| compound | case | functional | remark | result |
|---|---|---|---|---|
| rhombohedral AlLaO₃ | interstitial Cl diffusion, path: the lowest for long-range travel, charge +1 | DFT-r2SCAN | rough, as the host's stress is far from linear; a rival form or path lies close; depends on the cell's size; it may have changed its form; not checked against measurements | activation energy for migration in the most favorable orientation, uniaxially stressed along [100] to +1% strain 1.900 eV |
| Cl adatom on freestanding monolayer 1T-SnS₂ | - | DFT-HSE06 | - | stable charge state at midgap Fermi level 1 e; highest thermodynamically stable charge state 1 e; minimum stable defect charge q_min -1 e |